DFT results

Crystal; Space group; Case; Method; Result
TiMoH; Cm; -1.6% biaxial strain in the (100) plane; PBE; "longest Ti–X distance (X = first-shell neighbor) 1.893 Å; out-of-plane strain normal to (100) 1.103 %"
Ti₃VSi₈; Amm2, No. 38; -0.8% biaxial strain in the (001) plane; r2SCAN; "longest Ti–X distance (X = first-shell neighbor) 2.807 Å; out-of-plane strain normal to (001) 0.551 %"
HfWTi₂O₈; Imm2, No. 44; -2.4% uniaxial strain along [010]; r2SCAN; "longest Ti–X distance (X = first-shell neighbor) 1.999 Å; avg. transverse strain εT 0.494 %"
TiO₂(B); -; -1% uniaxial strain along [010]; PBE; "longest Ti–X distance (X = first-shell neighbor) 2.168 Å; avg. transverse strain εT 0.324 %"